Q: What does HSE06 give for the (10-10) facet of Ca2Pd6Ge3 in P-62m, #189 (t_film = 12.6 Å)?
A: The calculated band gap is 0.00 eV.